Calculated properties

r2SCAN+rVV10 predicts that tantalum(IV) chloride (C2/m, monoclinic) has a hole effective mass along the b axis of 47 mₑ.